At the PBEsol on HSE06 geometries level, Au on Si's site next to interstitial C in diamond cubic Si [Fd-3m] (charge 0, spin 3/2, about Cs symmetry, nucleus: Si with 4 Si at 2.34 to 2.36 Å, 3.2 Å from the atom with the most spin, mean of 2 alike) (remark: a state with opposed spins is lower; the ground state is unsure; not a gapped ground state in this method) shows a spin-up minus spin-down electron count in the atom's Voronoi cell of 0.038 electrons. At the HSE06 level, an interstitial O atom complexed with an O dopant on a C site (Oᵢ–O(C)) in 4H-SiC (4H polytype, charge +1, spin 1/2, on the hexagonal site of C, about Cs symmetry, nucleus: Si with 4 C at 1.87 to 1.89 Å, 2.98 Å from the atom with the most spin) (remark: this charge is never the stable one) shows a spin-up minus spin-down electron count in the atom's Voronoi cell of 0.030 electrons, a s-orbital spin population in the atom's PAW sphere of 0.003 electrons, a PAW-sphere p spin population of the atom of 0.006 electrons and a d-projected spin magnetization within the atom's PAW sphere of 0.006 electrons.